Formula & Symmetry & Functional & Remark & E_form [eV atom⁻¹] \\
\hline
CuPt-type AlInP2 & - & MACE-MPA-0 (machine-learned potential) & - & -0.40 \\
InGa5Al2P8 & I-4 & SevenNet-l3i5 (machine-learned potential) & - & -0.45 \\
HfTa2O6 & P-3m1 & MACE-MPA-0 (machine-learned potential) & doubtful: it relaxed to a cell whose proportions differ from the given one's by over 8% & -2.91 \\
Ru2TaTi & P4/mmm & r2SCAN+rVV10 & doubtful: it includes the strain energy of another functional's geometry & -0.60 \\